1. MgYAg6 (C2/m), Lu substituting for Y, 1 in 4: HSE06 electronic DOS in a window of about ±0.4 eV centered on the Fermi energy 0.322 states/eV per atom
2. AlB2-type VB$_{2}$, Na-for-vanadium substitution ($\mathrm{Na_{V}}$), site fraction 1/8: HSE06 electronic DOS in a window of about ±0.4 eV centered on the Fermi energy 0.235 states/eV per atom